r2SCAN predicts that Na4ScSbO6 (C2) has a magnitude of the Sb quadrupole coupling constant of 19.6 MHz and a highest Sb NQR frequency of 5.61 MHz.